| Formula | Symmetry | Case | Theory | Calculated Eg [eV] |
|---|---|---|---|---|
| ordered Mg0.75Hg0.25O | #31 | - | hybrid DFT (HSE06) | 2.60 |
| C2HfN4Zr5 | #12 | spin polarization neglected | DFT (r2SCAN) | 0.00 |